Calculated properties

1. Se0.75S0.2As0.05 glass: r²SCAN+rVV10 (remark: a learned potential made the glass) mass density (ρ) 3.825 g/cm³, Young modulus 12.0 GPa, average coordination number 2.05, mean bond length 2.311 Å, formation energy per atom 0.0869 eV per atom
2. Te0.57Ge0.15Si0.15Se0.13 glass: r²SCAN+rVV10 (remark: a learned potential made the glass) mass density (ρ) 4.707 g/cm³, Young modulus 17.3 GPa, average coordination number 2.62, mean bond length 2.556 Å, formation energy per atom -0.0339 eV per atom
3. amorphous Si75Y25 oxynitride with 25% N: r²SCAN+rVV10 (remark: a learned potential made the glass) mass density (ρ) 3.342 g/cm³, Young modulus 109 GPa, mean cation coordination number 4.59, mean bond length 1.902 Å, formation energy per atom -2.65 eV per atom
4. non-crystalline Fe0.76Co0.14P0.1: r²SCAN (remark: a learned potential made the glass) mass density (ρ) 7.516 g/cm³, average coordination number 12.5, mean bond length 2.574 Å, formation energy per atom -0.0135 eV per atom
5. amorphous Ta56Nb30Ge14 oxide: r²SCAN+rVV10 (remark: a learned potential made the glass) mass density (ρ) 6.065 g/cm³, Young modulus 84.2 GPa, mean cation coordination number 5.41, mean bond length 1.936 Å, formation energy per atom -2.80 eV per atom
6. non-crystalline Ni0.5B0.38Fe0.12: r²SCAN (remark: a learned potential made the glass) mass density (ρ) 7.557 g/cm³, average coordination number 11.4, mean bond length 2.304 Å, formation energy per atom -0.117 eV per atom
7. non-crystalline Fe0.51Ni0.34B0.15: r²SCAN (remark: a learned potential made the glass) mass density (ρ) 7.843 g/cm³, average coordination number 12.2, mean bond length 2.465 Å, formation energy per atom 0.00611 eV per atom
8. Si0.66Al0.23B0.11Ox glass: r²SCAN+rVV10 (remark: a learned potential made the glass) mass density (ρ) 2.299 g/cm³, Young modulus 70.2 GPa, mean cation coordination number 3.92, mean bond length 1.629 Å, formation energy per atom -2.95 eV per atom
9. Zr0.5Nb0.33Bi0.17Ox glass: r²SCAN+rVV10 (remark: a learned potential made the glass) mass density (ρ) 5.784 g/cm³, Young modulus 93.1 GPa, mean cation coordination number 6.14, mean bond length 2.121 Å, formation energy per atom -3.04 eV per atom
10. Sb0.55Te0.23Si0.15S0.07 glass: r²SCAN+rVV10 (remark: a learned potential made the glass) mass density (ρ) 5.345 g/cm³, Young modulus 29.7 GPa, average coordination number 2.94, mean bond length 2.739 Å, formation energy per atom 0.0288 eV per atom
11. silicon zirconium oxynitride glass (Si0.79Zr0.21ON0.667): r²SCAN+rVV10 (remark: a learned potential made the glass) mass density (ρ) 3.285 g/cm³, Young modulus 126 GPa, mean cation coordination number 4.33, mean bond length 1.806 Å, formation energy per atom -2.25 eV per atom
12. amorphous W50B40Ta10: r²SCAN (remark: a learned potential made the glass) mass density (ρ) 15.40 g/cm³, formation energy per atom -0.0467 eV per atom
13. Zr0.59Nb0.23Bi0.18Ox glass: r²SCAN+rVV10 (remark: a learned potential made the glass) mass density (ρ) 5.933 g/cm³, Young modulus 110 GPa, mean cation coordination number 6.25, mean bond length 2.135 Å, formation energy per atom -3.10 eV per atom
14. amorphous In11Se89: r²SCAN+rVV10 (remark: a learned potential made the glass) mass density (ρ) 4.553 g/cm³, average coordination number 2.42, mean bond length 2.489 Å, formation energy per atom -0.0696 eV per atom
15. Ge0.5S0.31Sn0.14Sb0.05 glass: r²SCAN+rVV10 (remark: a learned potential made the glass) mass density (ρ) 4.718 g/cm³, Young modulus 51.0 GPa, average coordination number 3.34, mean bond length 2.518 Å, formation energy per atom -0.0838 eV per atom
16. Se0.49Te0.33As0.18 glass: r²SCAN+rVV10 (remark: a learned potential made the glass) mass density (ρ) 4.908 g/cm³, Young modulus 16.4 GPa, average coordination number 2.28, mean bond length 2.548 Å, formation energy per atom 0.0497 eV per atom